{"formula": "Hf3ZrO", "sg": "Pm-3m", "case": "N substituting for O, 1 in 8", "xc": "DFT (LDA)", "remark": "doubtful: it includes the strain energy of another functional's geometry", "substitution energy [eV]": 1.66}
{"formula": "Mg3Cd2Zn3S8", "sg": "Pm", "case": "In substituting for Mg (site 3 of 3), 1 in 6", "xc": "PET-OMat-S (machine-learned potential)", "substitution energy [eV]": 2.40}